First-principles data

1. amorphous HfO2 with 6.7 OH per nm², reaction [C4H9S]* + Hf(NO3)4 → NO3* + [C4H9S]Hf(NO3)3 at a full inhibitor layer of butanethiol (bound by BuSH + OH* → C4H9S* + H2O; 3.3 per nm²), less one molecule per cell,, 1.19 nm² cell: rev-vdW-DF2//r²SCAN+rVV10 (remark: not checked against measurements; one patch of a glass that a learned potential made) reaction energy from the separated reactants to the separated products 0.85 eV
2. bare Cu(111) slab, reaction Hf(MeCp)2Me2 → C14H19Hf* + H* (by C-H scission; Hf(MeCp)2Me2 = dimethylbis(methylcyclopentadienyl)hafnium) at a full inhibitor layer of butanethiol (bound by BuSH → C4H9S* + ½ H2; 6.1 per nm²), less one molecule per cell,, 1.48 nm² cell, gas at 10 Pa: transition-state theory on r²SCAN+rVV10 (remark: not checked against measurements; an unconfirmed saddle; with estimated vibrations) activation energy for reaction out of the adsorbed state from the Arrhenius equation at 250 °C 2.77 eV, log10 A (s⁻¹), reaction from the adsorbed state, 250 °C 14.1, log10 of the forward rate constant from the adsorbed state (s⁻¹) at 250 °C -12.6, log10 of the reactive sticking coefficient at 250 °C -25.6
3. amorphous SiO₂ film surface with an areal OH density of 4.1/nm², (ethylcyclopentadienyl)(pyrrolyl)ruthenium adsorbed on a full inhibitor layer of (dimethylamino)trimethylsilane (bound by SiMe3(NMe2) + H* → SiC3H9* + C2H7N; 2.8 per nm²), 1.45 nm² cell: transition-state theory on HSE06-D3(BJ)//r²SCAN+rVV10 (remark: not checked against measurements; one patch of a glass that a learned potential made; the slab has a lower form; with estimated vibrations) base-10 logarithm of the rate constant for desorption of the intact molecule in s⁻¹ at 150 °C 11.2, base-10 logarithm of the rate constant for desorption of the intact molecule in s⁻¹ at 250 °C 12.5
4. TiN(111), with a full layer of O in the places of the next N, and H on one O in three, carrying the product of O-H* + Ru(tmm)(CO)3 → O-Ru(CO)3(tmm·H)*, reaction Ru(CO)3(tmm·H)* + H2 → RuH(CO)3(tmm·H)* + H* (with that H on an atom that held the fragment), 0.93 nm² cell: RPBE//r²SCAN+rVV10 (remark: not checked against measurements; a product has no bond to the surface, and might desorb; other bonds change too; the precursor's own reaction is doubtful; the reference surface relaxed to a lower form) reaction energy from the separated reactants to the adsorbed products -0.88 eV
5. Ru(0001) surface with a full monolayer of hydrogen adsorbed at fcc sites, reaction Hf(NMe2)4 → HfC8H24N4(H)* (in which its N bonds to the surface's H, with what it took from the surface in brackets; Hf(NMe2)4 = tetrakis(dimethylamido)hafnium), 1.01 nm² cell, gas at 10 Pa: transition-state theory on optB88-vdW//r²SCAN+rVV10 (remark: r2SCAN+rVV10 missed its lab check on sticking probabilities; another reaction may be faster) activation energy for reaction out of the adsorbed state from the Arrhenius equation at 250 °C 0.56 eV, log10 of the forward rate constant from the adsorbed state (s⁻¹) at 250 °C 8.6, log10 of the reverse rate constant in s⁻¹ at 250 °C 7.0, log10 of the forward turnover frequency in s⁻¹ at 250 °C, neglecting the reverse reaction 3.0
6. wurtzite CoO(0001) with 5.7 bridging OH per nm² (a model of cobalt's native oxide), carrying the product of Ru(dmbd)(CO)3 → Ru(dmbd)(CO)2* + CO, H2 adsorbed, 1.40 nm² cell: transition-state theory on optB88-vdW//r²SCAN+rVV10 (remark: not checked against measurements; this method nearly closes the oxide's gap) Arrhenius desorption activation energy of the intact molecule at 250 °C 0.01 eV, base-10 logarithm of the rate constant for desorption of the intact molecule in s⁻¹ at 150 °C 12.9, base-10 logarithm of the rate constant for desorption of the intact molecule in s⁻¹ at 250 °C 12.9, base-10 logarithm of the rate constant for desorption of the intact molecule in s⁻¹ at 350 °C 13.0, base-10 logarithm of the rate constant for desorption of the intact molecule in s⁻¹ at 450 °C 12.9
7. amorphous Al₂O₃ film surface with an areal OH density of 7.2/nm², reaction O-H* + MoO2(acac)2 → O-MoO2(acac)* + Hacac (MoO2(acac)2 = bis(acetylacetonato)dioxomolybdenum) at a full inhibitor layer of acetylacetone (enol) (bound by Hacac + OH* → C5H7O2* + H2O; 3.6 per nm²), less one molecule per cell,, 1.11 nm² cell: r²SCAN+rVV10 (remark: one patch of a glass that a learned potential made; the inhibitors move aside, over an unknown barrier; the slab has a lower form) shorter of the two H-O distances involved in the reaction at the transition state 1.19 Å, transition-state H-O distance of the reacting pairs, longer of the two 1.24 Å, shortest reacting Mo–O distance at the TS (of 3) 1.88 Å, longest of the 3 reacting Mo–O distances at the transition state 3.54 Å
8. bare W(110), H2O adsorbed on a full inhibitor layer of N,N-dimethylaniline (bound by PhNMe2 → C8H10N* + ½ H2; 2.0 per nm²), 1.48 nm² cell: transition-state theory on r²SCAN+rVV10 (remark: this method missed its lab check on layers' densities and losses) Arrhenius desorption activation energy of the intact molecule at 250 °C 0.15 eV, log10 of the frequency factor for molecular desorption in s⁻¹ at 250 °C 13.8, base-10 logarithm of the rate constant for desorption of the intact molecule in s⁻¹ at 150 °C 11.9, base-10 logarithm of the rate constant for desorption of the intact molecule in s⁻¹ at 250 °C 12.3, base-10 logarithm of the rate constant for desorption of the intact molecule in s⁻¹ at 350 °C 12.5, base-10 logarithm of the rate constant for desorption of the intact molecule in s⁻¹ at 450 °C 12.6